Calculated properties

amorphous Al2O3 surface with OH at an areal density of 7.2 nm⁻², surface Al atom (bonded to 3 O, and to O of the adsorbate; 1.5 Å below the adsorbate-free surface's top heavy atom) beside intact adsorbed Ti(OiPr)4, surface concentration Γ = 0.45 nm⁻² / PBEsol ΔSCF on r²SCAN+rVV10 geometries (remark: its lab check passed, but had no case like this; one small patch, and a learned potential made the glass; the surface is metastable, as it has a lower form; a bond of the surface opens) / ΔBE(Al 2p3/2) vs. the substrate peak 0.37 eV
AlN(0001) with 0.75 F per top-layer Al atom, surface Al atom (bonded to 3 N, and to C of the adsorbate; 1.6 Å below the adsorbate-free surface's top heavy atom) beside reacted InMe3 (split into C2H6In (on Al and F) and CH3 (on Al)), surface concentration Γ = 1.00 nm⁻² / r²SCAN ΔSCF on r²SCAN+rVV10 geometries (remark: its lab check passed, but had no case like this; the slab has an unscreened polarization field; the slab's own field lowers the top's lines by roughly 0.55 eV against the substrate's; other products may be lower) / ΔBE(Al 2p3/2) vs. the substrate peak -0.90 eV / initial-state Al 2p3/2 chemical shift referenced to the substrate signal -1.03 eV
amorphous SiO2 surface with OH at an areal density of 4.1 nm⁻², Al atom (bonded to 3 O of the surface) of the adsorbed product of the step O-H* + (O)2AlMe* → (O)3Al* + CH4 (earlier: AlMe3 monomer binds at O-H and loses Me as CH4, then the grafted group loses Me as CH4 to another O-H), surface concentration Γ = 0.69 nm⁻² / HSE06 ΔSCF on r²SCAN+rVV10 geometries (remark: not checked against measurements; one small patch, and a learned potential made the glass; the surface is metastable, as it has a lower form; the product may have lower forms) / Al 2p3/2 CLS (ref. Al bonded to 3 C in TMAl gas) 2.43 eV